Simulation summary

Q: What does PBEsol give for vacancy-ordered double perovskite Rb2SnCl6?
A: The maximum phonon frequency at Γ (simulation cell) is 299.2 cm^-1.